DFT results

Hf4ZnN2 (P63/mmc) by DFT-r2SCAN => volumetric mass density 12.34 g/cm^3, E$_{hull}$ (compound itself excluded from the hull) 70 meV/atom, E$_{coh}$ 6.39 eV atom⁻¹, electronic density of states at the Fermi level N(E$_F$) 0.49 per eV per atom
Zr2Fe (I4/mcm) by DFT-r2SCAN => volumetric mass density 6.94 g/cm^3, E$_{hull}$ (compound itself excluded from the hull) 112 meV/atom, E$_{coh}$ 5.34 eV atom⁻¹, electronic density of states at the Fermi level N(E$_F$) 1.25 per eV per atom
Ba2CuWO6 (I4/mmm) by DFT-r2SCAN => shear modulus 64 GPa, E 165 GPa
rhombohedral LiSb$_2$Te$_4$ (#166), (0001) surface by r²SCAN+rVV10 => specific surface energy 0.2 J/m^2
hexagonal Sc$_2$SiTe (#194) by DFT-r2SCAN => volume per atom 23 Å^3/atom
orthorhombic Ca$_3$Zr$_2$O$_7$ (#63), (511) surface by r²SCAN+rVV10 => specific surface energy 1.4 J/m^2
cubic PdAl$_2$ (#225) by DFT-r2SCAN => formation enthalpy -0.6 eV atom⁻¹
Ba2ZnAs2 (Ibam) by r²SCAN+rVV10 => elongation of the Wulff shape 1.09, flatness of the minimum-surface-energy crystal shape 1.23, Wulff area ratio A$_{hkl}$/A$_{total}$ for the dominant form 29 %, area-averaged γ of the equilibrium crystal shape (ECS) 0.60 J/m^2, formation energy at a particle size of 5 nm -1.023 eV atom⁻¹, particle sphericity from the Wulff construction 0.91
Mg2RhCu3 (R-3m) by optB86b-vdW => volumetric mass density 6.48 g/cm^3, E$_{hull}$ (compound itself excluded from the hull) 10 meV/atom, electronic density of states at the Fermi level N(E$_F$) 0.42 per eV per atom
In5Sn6 (C2/m), (011) surface by RPBE => electron work function 3.8 eV
orthorhombic Y$_2$AsO (#59) by DFT-r2SCAN => net spin moment 0.0 μ_B/atom
La3Pd3Al (Cmcm), neutral Pd vacancy by DFT-r2SCAN => ΔM$_{tot}$ per vacancy 0.00 Bohr magnetons